hafnium dioxide (P4₂/nmc, No. 137) (biaxially strained by -1.2% in the (100) plane) was studied in PET-MAD-S 1.6 (machine-learned potential), where its E_strain equals 3.047 meV/atom and its average in-plane normal stress (+ tensile, − compressive) equals -3.859 GPa.
ScTaPd6 (P4/mmm) (-1.5% uniaxial strain along [110]) was studied in GGA-PBEsol, where its E_strain equals 3.001 meV/atom and its σ (uniaxial, tension positive) equals -4.399 GPa.